Simulation summary

an independent-particle absorption spectrum (r2SCAN+rVV10, shifted to HSE06's gap) run on Zn3In2Se6 (space group R3) finished: Δn at 589 nm = 0.061, optical constant n at 589 nm = 2.85, calculated absorption onset offset E_onset − Eg = 0.08 eV
r2SCAN+rVV10 run on NaSbP2Se6 (space group R3) finished: D_calc = 4.32 g/cc, ΔE vs. competing phases = 6 meV/atom, cohesive energy of the solid = 3.12 eV per atom
DFT-HSE06 run on LaHfSbO6 (space group P312) finished: net magnetization = 0.00 Bohr magnetons per atom
DFT-HSE06 run on Li4BaP2 (space group R-3m) finished: calculated Eg = 1.35 eV